compound & symmetry & lab value & theory & elastic constant C33 [GPa] & elastic constant C44 [GPa] & elastic constant C66 [GPa] \\
\hline
cubic RbCaF$_{3}$ & - & - & rev-vdW-DF2 & 114 & 20.7 & 20.7 \\
Ca5(PO4)3F & P63/m & C33 180.5 GPa (fluorapatite, single crystal, 298 K, natural crystal, ultrasonic pulse superposition), C44 44.3 GPa (fluorapatite, 298 K), C66 50.87 GPa (fluorapatite, single crystal, 298 K, natural Durango crystal, adiabatic, ultrasonic pulse superposition) & SCAN & 195 & 42.0 & 54.6 \\